First-principles data

| formula | system | functional | remark | total energy difference with respect to the wurtzite phase [meV per formula unit] |
|---|---|---|---|---|
| zinc blende AlN with La on 8.33% of the cation sites | stress-free, one quasi-random Al44La4N48 cell | DFT (LDA) | not checked against measurements | 41.5 |
| layered h-GaN (constrained flat) doped with 8.33 cat.% Be and with O on 8.33% of the anion sites | stress-free, Ga₄₄Be₄N₄₄O₄ SQS supercell, one configuration | DFT-PBEsol | not checked against measurements | 416.5 |
| zinc blende Al0.67Sc0.33N with In on 8.33% of the cation sites | stress-free, one quasi-random Al28Sc16In4N48 cell | HSE06 on r²SCAN+rVV10 geometries | not checked against measurements | 98.0 |
| Mg/Zr co-doped rocksalt AlN with 12.5% Mg and 12.5% Zr on the cation sites | stress-free, Al₃₆Mg₆Zr₆N₄₈ SQS supercell, one configuration | DFT-r2SCAN | the same calculation in r2SCAN+rVV10 missed its lab check | 214.6 |
| zinc blende Al0.67Sc0.33N with Ga on 8.33% of the cation sites | stress-free, one quasi-random Al28Sc16Ga4N48 cell | DFT-PBEsol | not checked against measurements | 91.1 |
| rs-GaN with 8.33 cation% Dy | stress-free, Ga₄₄Dy₄N₄₈ SQS supercell, one configuration | DFT-r2SCAN | the same calculation in r2SCAN+rVV10 missed its lab check | 811.6 |
| (Mg, Zr) co-doped layered hexagonal GaN with 12.5% Mg and 12.5% Zr on the cation sites, layers held flat | stress-free, Ga₃₆Mg₆Zr₆N₄₈ SQS supercell, one configuration | HSE06 on r²SCAN+rVV10 geometries | not checked against measurements | 277.5 |
| zincblende Al₀.₇₅Sc₀.₂₅N with 16.7% In cation substitution | stress-free, Al₂₈Sc₁₂In₈N₄₈ SQS supercell, one configuration | DFT-PBEsol | not checked against measurements | 73.2 |
| zincblende Ga₀.₇₅Sc₀.₂₅N with 12.5% B cation substitution | stress-free, Ga₃₀Sc₁₂B₆N₄₈ SQS supercell, one configuration | DFT-r2SCAN | not checked against measurements | 41.8 |
| zinc blende AlN co-doped with 8.33% Mg and 4.17% Ta on the cation sites | stress-free, Al₄₂Mg₄Ta₂N₄₈ SQS supercell, one configuration | HSE06 on r²SCAN+rVV10 geometries | not checked against measurements | 98.9 |
| rs-Ga₀.₇₅Sc₀.₂₅N with 16.7 cation% Gd | stress-free, Ga₂₈Sc₁₂Gd₈N₄₈ SQS supercell, one configuration | DFT-r2SCAN | the same calculation in r2SCAN+rVV10 missed its lab check | 345.7 |
| layered hexagonal phase of AlN with silicon on 12.5% of the cation sites and a compensating cation-vacancy concentration of 4.17% of those sites, constrained to stay flat | stress-free, Al₄₀Si₆N₄₈ SQS supercell, one configuration | DFT-r2SCAN | not checked against measurements | 232.2 |